Within HSE06, Mg2SiSe4 (Pnma) is found to have an atomic volume of 23.4 Å³/atom. BaBi2 (P21/m) was studied in r2SCAN+rVV10, where its atomic volume equals 37.4 Å³/atom. Within PBE0, Ba4 Hf3 O10 (I4/mmm, no. 139) is found to have an atomic volume of 15.4 Å³/atom. Tb2CoGa8 (P4/mmm) was studied in r2SCAN, where its atomic volume equals 17.7 Å³/atom. Ni8 P3 (R-3c, no. 167) was studied in r2SCAN+rVV10, where its atomic volume equals 10.4 Å³/atom. Ir1 O9 V3 (C2/c, no. 15) was studied in r2SCAN, where its atomic volume equals 15.4 Å³/atom. Ba1 In6 Pt1 (P4/mmm, no. 123) was studied in r2SCAN, where its atomic volume equals 26.5 Å³/atom. Hg4 In5 Te1 (C2/m, no. 12) was studied in r2SCAN+rVV10, where its atomic volume equals 26.9 Å³/atom.